At the r²SCAN level, Zn and Si co-doped wurtzite AlN (8.33% and 8.33% of cation sites, respectively) ((0001)-oriented film at -2% biaxial strain, single Al<sub>40</sub>Zn<sub>4</sub>Si<sub>4</sub>N<sub>48</sub> special quasirandom structure) (remark: the same calculation in r2SCAN+rVV10 missed its lab check) shows a kt2 (electromechanical coupling) of 2.8 %.

According to r²SCAN, wz-AlN:La (25 at.% of cations) with La in unbroken [0001] columns (unstrained Al<sub>36</sub>La<sub>12</sub>N<sub>48</sub> supercell) (remark: the same calculation in r2SCAN+rVV10 missed its lab check) has a kt2 (electromechanical coupling) of 1.4 %.

According to r2SCAN+rVV10, wz-AlN:Y (8.33 at.% of cations) with Y in unbroken [0001] columns (unstrained Al<sub>44</sub>Y<sub>4</sub>N<sub>48</sub> supercell) (remark: this method missed its lab check) has a kt2 (electromechanical coupling) of 7.0 %.

At the LDA level, wurtzite GaN with Y on 16.7% of the cation sites ((0001) film at +2% biaxial strain, one quasi-random Ga40Y8N48 cell) (remark: not checked against measurements) shows a kt2 (electromechanical coupling) of 9.8 %.

At the GGA-PBEsol level, Ca and Hf co-doped wurtzite AlN (12.5% and 12.5% of cation sites, respectively) (0 GPa, Al<sub>36</sub>Ca<sub>6</sub>Hf<sub>6</sub>N<sub>48</sub> quasirandom supercell, single configuration) (remark: the same calculation in r2SCAN+rVV10 missed its lab check) shows a kt2 (electromechanical coupling) of 14.5 %.

According to r²SCAN, Ga-substituted wurtzite Zn<sub>0.67</sub>Mg<sub>0.33</sub>O (cation-site fraction 12.5%) with compensating cation vacancies (cation-site fraction 6.25%) (0 GPa, Zn<sub>23</sub>Mg<sub>16</sub>Ga<sub>6</sub>O<sub>48</sub> quasirandom supercell, single configuration) (remark: not checked against measurements) has a kt2 (electromechanical coupling) of 18.1 %.

At the LDA level, Ge-substituted wurtzite Al<sub>0.67</sub>Sc<sub>0.33</sub>N (cation-site fraction 18.8%) with compensating cation vacancies (cation-site fraction 6.25%) (0 GPa, Al<sub>20</sub>Sc<sub>16</sub>Ge<sub>9</sub>N<sub>48</sub> quasirandom supercell, single configuration) (remark: the same calculation in r2SCAN+rVV10 missed its lab check) shows a kt2 (electromechanical coupling) of 20.9 %.

According to r2SCAN+rVV10, wurtzite GaN with Mg on 6.25% of the cation sites and compensating vacancies on 2.08% of the N sites (0 GPa, Ga<sub>45</sub>Mg<sub>3</sub>N<sub>47</sub> quasirandom supercell, single configuration) (remark: not checked against measurements) has a kt2 (electromechanical coupling) of 2.1 %.

At the LDA level, wurtzite Al0.67Sc0.33N with P on 4.17% of the anion sites (stress-free, one quasi-random Al32Sc16P2N46 cell) (remark: the same calculation in r2SCAN+rVV10 missed its lab check) shows a kt2 (electromechanical coupling) of 17.4 %.

According to r2SCAN+rVV10, Li and Ta co-doped wurtzite AlN (12.5% and 12.5% of cation sites, respectively) (0 GPa, Al<sub>36</sub>Li<sub>6</sub>Ta<sub>6</sub>N<sub>48</sub> quasirandom supercell, single configuration) (remark: this method missed its lab check; the gap is narrow, which makes responses unsure) has a kt2 (electromechanical coupling) of 10.4 %.

At the GGA-PBEsol level, wurtzite AlN with Ca on 16.7% of the cation sites and Si on 16.7% of the cation sites ((0001) film at -1% biaxial strain, one quasi-random Al32Ca8Si8N48 cell) (remark: the same calculation in r2SCAN+rVV10 missed its lab check; functionals disagree widely) shows a kt2 (electromechanical coupling) of 3.2 %.

According to HSE, wurtzite ZnO with Ca on 41.7% of the cation sites (stress-free, one quasi-random Zn28Ca20O48 cell) (remark: not checked against measurements) has a kt2 (electromechanical coupling) of 30.3 %.

At the r2SCAN+rVV10 level, wurtzite ZnO ((0001) film at 0% biaxial strain) (remark: not checked against measurements) shows a kt2 (electromechanical coupling) of 8.6 %.

At the HSE level, Hf-substituted wurtzite AlN (cation-site fraction 12.5%) with compensating cation vacancies (cation-site fraction 4.17%) (0 GPa, Al<sub>40</sub>Hf<sub>6</sub>N<sub>48</sub> quasirandom supercell, single configuration) (remark: the same calculation in r2SCAN+rVV10 missed its lab check) shows a kt2 (electromechanical coupling) of 17.0 %.

At the GGA-PBEsol level, Ca and Hf co-doped wurtzite GaN (16.7% and 16.7% of cation sites, respectively) ((0001)-oriented film at -2% biaxial strain, single Ga<sub>32</sub>Ca<sub>8</sub>Hf<sub>8</sub>N<sub>48</sub> special quasirandom structure) (remark: not checked against measurements) shows a kt2 (electromechanical coupling) of 2.3 %.

At the GGA-PBEsol level, wz-Al<sub>0.75</sub>Sc<sub>0.25</sub>N with a cation-site La concentration of 16.7% ((0001)-oriented film at +1% biaxial strain, single Al<sub>28</sub>Sc<sub>12</sub>La<sub>8</sub>N<sub>48</sub> special quasirandom structure) (remark: the same calculation in r2SCAN+rVV10 missed its lab check) shows a kt2 (electromechanical coupling) of 17.7 %.